Simulation summary

We ran the mean of r²SCAN and BEEF-vdW on atomic oxygen on a Pd monolayer on Pt/Pd(111) at a strain of +2% and found that its energy of adsorption of oxygen at 1/4 ML surface coverage is -1.42 eV, its ν(O–surface) at 1/4 ML coverage is 434 cm-1 and its surface–subsurface layer swap energy with adsorbed O is 0.096 eV per atom.
When O/Pd(1 ML)/Ir(111) is calculated with r²SCAN (four layers), the energy of adsorption of oxygen at 1/4 ML surface coverage is -1.18 eV and the adsorption energy of oxygen on increasing the coverage from 1/4 to 1/2 ML is -0.49 eV.